DFT results

According to r²SCAN+rVV10 with HSE06 band edges, the Ru (10-11)/single-layer WS₂ contact (remark: this method failed a lab check: a barrier's change between two contacts, against spectra) has an electron barrier of 0.855 eV and a hole barrier of 1.212 eV.

According to a dielectric-dependent hybrid + spin-orbit coupling, SrZrₓSn₁₋ₓO₃ (x = 0.5)/Ba₀.₅Ca₀.₅Hf₀.₇₅Ge₀.₂₅O₃, strained to LaInO₃ (001) (remark: this method failed a lab check: barrier for electrons) has an electron barrier from the first layer into the second of -0.514 eV.

According to r²SCAN+rVV10, Cr (110) on β-silicon nitride-type Si₃N₄ (10−10) has a spacing of 1.88 Å.

According to r²SCAN+rVV10, Pb (001) on corundum-type Al₂O₃ (11−20) (remark: this method failed a lab check: a work of adhesion's change between two substrates) has a work of separation of 0.45 J/m², a work of adhesion (at most twice the metal's surface energy) of 0.45 J/m² and a contact angle of 92 degrees. Experiment gives Pb on Al2O3 (α) a work of adhesion of 0.19 J/m² ((0001) face, liquid metal, in Ar + H2, sessile drop contact angle).

According to r²SCAN+rVV10 with HSE06 band edges, tetragonal MoO₂ (100)/monoclinic Y₂Si₂O₇ (110) (remark: this method failed a lab check: a barrier's change between two metals on one substrate) has an electron barrier of 2.89 eV and a hole barrier of 3.73 eV.

According to r²SCAN with HSE06's opening, SiO₂(amorphous)/HfO₂(largely crystalline) with a layer of 50% Be–50% P mixed oxide containing 3.6×10¹⁴ cations/cm² (remark: a learned potential made the glass; this method failed its lab check) has a theoretical slab gap of 4.898 eV.

According to r2SCAN, β-Ga₂O₃ (100) with a TaPd₃ overlayer has an interface energy of 0.04 J/m².

According to r²SCAN+rVV10, Fm-3m CaF2(110) on P21/c Ca3WO6(001) has a work of separation of 1.03 J/m², a shortest distance across of 2.21 Å and an interface dipole of -0.21 eV.